(Se2S6)(I2) (space group C2/c) | r2SCAN, on the structure from r2SCAN+rVV10, of the electrons alone, at long wavelengths | refractive index from the r2SCAN meta-GGA 2.429 | birefringence calculated with r²SCAN 1.232
pyrargyrite (Ag3SbS3) (space group R3c) | r2SCAN, on the structure from HSE06, of the electrons alone, at long wavelengths | refractive index from the r2SCAN meta-GGA 2.698 | birefringence calculated with r²SCAN 0.222; vs observed: refractive index 3.1 (pyrargyrite, at 589 nm), size of the birefringence 0.2 (pyrargyrite, single crystal, at 589 nm)